Calculated properties

Calculations on SnGeSeTe in P3m1 with TPSS yield a computed widest DOS gap near the Fermi level EF of 0.330 eV and a computed energy gap between occupied and unoccupied states of 0.330 eV.